Computed values

Compound & Space group & System & Theory & Remark & E$_{f}$ [eV] \\
\hline
ordered Ge$_{0.25}$Si$_{0.75}$ & Pmmn & neutral Si vacancy defect (VSi) (next to 1 Ge and 3 Si), 32-site supercell, μ_Si at the Si-rich limit & r2SCAN+rVV10 & - & 3.9 \\
magnesium iridium zinc silicide (Mg$_{3}$Ir$_{2}$ZnSi$_{2}$) & P3m1 & neutral Ir vacancy defect (VIr) (site 2 of 2), 32-atom cell, μ$_{i}$ = μ$_{i}$(pure element) & optB86b-vdW & doubtful: it includes the strain energy of another functional's geometry & 3.5 \\
Ta-Ru compound Ta$_{3}$Ru & Pm$\bar{3}$n & neutral Ta vacancy defect (VTa), 32-site supercell, μ_Ta at the Ta-rich limit & PET-OMat-S (machine-learned potential) & - & 2.9 \\
La-Zn-Ga-Sn compound La$_{2}$Zn$_{4}$Ga$_{3}$Sn & P$\bar{4}$m2 & neutral Zn vacancy defect (VZn) (site 3 of 3), 30-atom cell, μ$_{i}$ = μ$_{i}$(pure element) & LDA & doubtful: it includes the strain energy of another functional's geometry & 0.7 \\
orthorhombic Gd1 Ge2 Mn1 O7 & Cmme, orthorhombic & neutral Gd-on-Mn antisite defect, vs. pure elements, 44 atoms/cell & PBEsol & - & -3.9 \\
Sr-Ca-Zn compound Sr$_{2}$Ca$_{3}$Zn$_{2}$ & P$\bar{1}$ & neutral Sr antisite on the Ca site (SrCa) (3-fold site), 35-atom cell, μ$_{i}$ = μ$_{i}$(pure element) & rev-vdW-DF2 & doubtful: it includes the strain energy of another functional's geometry & 0.1 \\
Ir-Pt-Al compound IrPt$_{2}$Al$_{3}$ & I4/mmm & neutral Ir antisite on the Pt site (IrPt) (next to 8 Al and 4 Ir), 24-atom cell, μ$_{i}$ = μ$_{i}$(pure element) & optB88-vdW & doubtful: it includes the strain energy of another functional's geometry & 0.0 \\
sodium lithium thallium chloride (Na$_{2}$LiTlCl$_{6}$) & R3 & neutral Na vacancy defect (VNa) (site 1 of 2), 40-atom cell, μ$_{i}$ = μ$_{i}$(pure element) & r2SCAN & doubtful: the cell's symmetry or starting geometry may have kept it from a lower structure & 5.6 \\